Cd3Hg2Zn3S8 in P3m1, no. 156, -1.5% uniaxial strain along [0001], other dimensions held; DFT-HSE06; computed band gap: 1.68 eV
AgInSe2 in P4_2/m, no. 84, -0.5% uniaxial strain along [100]; DFT-HSE06; computed band gap: 3.20 eV [experiment: unstrained AgInSe2 (chalcopyrite, I-42d): band gap = 1.23 eV]
Cu4P3S4 in P-1, no. 2, -0.8% biaxial strain in the (001) plane; DFT-PBEsol; computed band gap: 0.91 eV
Ti3Co2Cu in P4/mmm, no. 123; DFT-HSE06; computed band gap: 0.00 eV
CuZnSi2O6 in P3m1, no. 156; DFT-r2SCAN; computed band gap: 0.00 eV
PdPt2NiGe2 in P3m1, no. 156, +1.5% uniaxial strain along [1-100]; DFT (LDA); computed band gap: 0.00 eV
BaMn2Si2 in I4/mmm, no. 139; vdW-DF2; computed band gap: 0.00 eV
LiZrCoSi in F-43m; DFT-HSE06; computed band gap: 1.82 eV
BaHgAsF in P4/nmm, no. 129, on the lattice of BaCdAsF; DFT-r2SCAN; computed band gap: 0.00 eV
ordered Ta0.5Nb0.5Ni2 in P-3m1, no. 164; DFT-HSE06; computed band gap: 0.00 eV
Cu4SiGeTe6 in Cm; DFT-r2SCAN; computed band gap: 0.00 eV
C8H18As2O4 in C2/m, no. 12; DD-RSH-CAM; computed band gap: 7.85 eV
WMo2TiSe8 in P3m1, no. 156, +3.6% uniaxial strain along [11-20], other dimensions held; rVV10; computed band gap: 0.00 eV
Sr2BiSbO6 in R-3, no. 148; DFT-r2SCAN; computed band gap: 2.71 eV
CuSnCl3 in Pm, no. 6; evGW0@r2SCAN; computed band gap: 3.21 eV
Ti3Fe2Pd in P4/mmm, no. 123, +3% biaxial strain in the (001) plane; DFT (LDA); computed band gap: 0.00 eV